DFT results

Task: estimate the optB88-vdW//rev-vdW-DF2 result for the reaction Al(acac)(CH3)* → Al(acac)* + CH3* on Al/Ni-terminated NiAl(110) (acac: acetylacetonate) (remark: this method puts whole depositions too far uphill).
Answer: ΔE_r (each adsorbed species calculated separately) 0.78 eV